Computed values

DFT-r2SCAN predicts that ordered Sn0.5Ge0.125Si0.375 (Pm) (-1% uniaxial strain along [010]) has an average DOS within approximately ±0.2 eV of the Fermi level of 0.059 states/eV per atom. DFT-r2SCAN gives a sheet of NbW3S8 (+2.4% uniaxial strain along a shortest lattice vector, other dimensions held) an average DOS within approximately ±0.2 eV of the Fermi level of 0.256 states/eV per atom. DFT (LDA) gives Co3NiSi4 (R3) (on the lattice of Co3PtSi4) an average DOS within approximately ±0.2 eV of the Fermi level of 0.419 states/eV per atom. rev-vdW-DF2 gives PdInSn2 (P-3m1) an average DOS within approximately ±0.2 eV of the Fermi level of 0.404 states/eV per atom and a mean carrier speed at the Fermi energy of 7.349 10⁵ m/s. DFT-r2SCAN gives Ni4As3Bi (Pmm2) an average DOS within approximately ±0.2 eV of the Fermi level of 0.576 states/eV per atom. DFT-r2SCAN gives ZrAlB4 (Pmmm) (+1% biaxial strain in the (001) plane) an average DOS within approximately ±0.2 eV of the Fermi level of 0.156 states/eV per atom. DFT-PBE gives ordered NiGe0.5Si0.5 (Pmm2) (+2% uniaxial strain along [100]) an average DOS within approximately ±0.2 eV of the Fermi level of 0.323 states/eV per atom, a mean carrier speed at the Fermi energy of 5.753 10⁵ m/s, a strain-induced change in total energy of 0.007 meV per atom and a uniaxial stress (tension positive) of 0.011 GPa. LDA (VWN) predicts that HfRu2NiSi4 (Pm) has an average DOS within approximately ±0.2 eV of the Fermi level of 0.342 states/eV per atom.